First-principles data

Q: What does a mean-field microkinetic model on r²SCAN+rVV10//rev-vdW-DF2 (worse than guessing on published processes) give for Rh(acac)3-based thermal ALD of rhodium on rhodium (211) with Si₂H₆ as the reactant gas (doses: 10 Pa for 2 s then 100 Pa for 10 s, with 5 s purges, acac: acetylacetonate) (remark: this model missed its lab check; every site acts as a step edge in the model; the model has no sink for the precursor's carbon, so any that stays limits growth; saturation is unsure, as dense layers rebuild the surface; the slab's lower magnetic state isn't used; no growth of Rh, with solid Rh3Si4 favoured; that may be false, as this functional puts deposition too far uphill)?
A: The net Rh growth per cycle (200 °C) is 0.00 atoms/nm², the net Rh growth per cycle (300 °C) is 0.00 atoms/nm² and the net Rh growth per cycle (400 °C) is 0.00 atoms/nm².